Computed values

According to r²SCAN, TiPt₃ (space group P6₃/mmc) has an absorption of a small sphere in water (400 to 700 nm) of 7.0 μm²/μm³ and an absorption of a small sphere in water (700 to 1350 nm) of 2.3 μm²/μm³.
At the r²SCAN level, VW₃Mo₄ (space group Pmmm) shows an absorption of a small sphere in water (400 to 700 nm) of 10 μm²/μm³ and an absorption of a small sphere in water (700 to 1350 nm) of 4.2 μm²/μm³.
At the r²SCAN level, Zr2Ni2SnSb (space group I-42d) shows an absorption of a small sphere in water (400 to 700 nm) of 6.4 μm²/μm³ and an absorption of a small sphere in water (700 to 1350 nm) of 1.6 μm²/μm³.
According to r²SCAN, Zr4In5Ga2 (space group P2/m) has an absorption of a small sphere in water (400 to 700 nm) of 11 μm²/μm³ and an absorption of a small sphere in water (700 to 1350 nm) of 3.9 μm²/μm³.
At the r²SCAN level, Sc₄AuSnO (space group Cmcm) shows an absorption of a small sphere in water (400 to 700 nm) of 19 μm²/μm³ and an absorption of a small sphere in water (700 to 1350 nm) of 6.0 μm²/μm³.
At the r²SCAN level, Pd3Au2Ge (space group Cmmm) shows an absorption of a small sphere in water (400 to 700 nm) of 22 μm²/μm³ and an absorption of a small sphere in water (700 to 1350 nm) of 5.0 μm²/μm³.
According to r²SCAN, TiCoNiGa (space group F-43m) has an absorption of a small sphere in water (400 to 700 nm) of 8.8 μm²/μm³ and an absorption of a small sphere in water (700 to 1350 nm) of 2.9 μm²/μm³.
According to r²SCAN, TaNb₆Al (space group Pm3̄) has an absorption of a small sphere in water (400 to 700 nm) of 12 μm²/μm³ and an absorption of a small sphere in water (700 to 1350 nm) of 3.2 μm²/μm³.
According to r²SCAN, Au₂AgSn (space group Pmmn) has an absorption of a small sphere in water (400 to 700 nm) of 12 μm²/μm³ and an absorption of a small sphere in water (700 to 1350 nm) of 3.3 μm²/μm³.
At the r²SCAN level, ScPdAgAu (space group I4̄m2) shows an absorption of a small sphere in water (400 to 700 nm) of 13 μm²/μm³ and an absorption of a small sphere in water (700 to 1350 nm) of 5.7 μm²/μm³.
According to r²SCAN, Sr₃Mg₇Zn₂ (space group R3̄m) has an absorption of a small sphere in water (400 to 700 nm) of 25 μm²/μm³ and an absorption of a small sphere in water (700 to 1350 nm) of 3.4 μm²/μm³.
At the r²SCAN level, Ba₄Zn (space group Pm3̄m) shows an absorption of a small sphere in water (400 to 700 nm) of 59 μm²/μm³ and an absorption of a small sphere in water (700 to 1350 nm) of 9.9 μm²/μm³.